Calculated properties

Task: estimate the r2SCAN+rVV10 result for a freestanding HfO$_2$ membrane with (111) faces and 2 cation layers, derived from the polar oIII polymorph (Pca2_1) (polar axis c, with 4 H2O taken up on each face per 45 Å² cell) (remark: the same calculation in HSE06 missed its lab check; some molecules are loosely bound and turn easily; sensitive to the arrangement of H; the k-mesh can miss a band edge).
Answer: ionisation energy (from the bulk band edge, polarization's positive face) 5.66 eV and ionisation energy (from the bulk band edge, polarization's negative face) 6.05 eV

Task: estimate the one-shot HSE06 on r2SCAN+rVV10 orbitals and geometries result for a freestanding ZrO$_2$ membrane with (110) faces and 6 cation layers, derived from the tetragonal P42/nmc polymorph (indexed on a 3.6 × 3.6 × 5.2 Å cell, at -1.5% biaxial strain, bare) (remark: not checked against measurements; it may have no barrier to the lower form; only metastable; the k-mesh can miss a band edge).
Answer: ionisation energy (mean of both faces) 8.41 eV, electron affinity (mean of both faces) 3.40 eV and calculated band gap (counting any surface states) 5.00 eV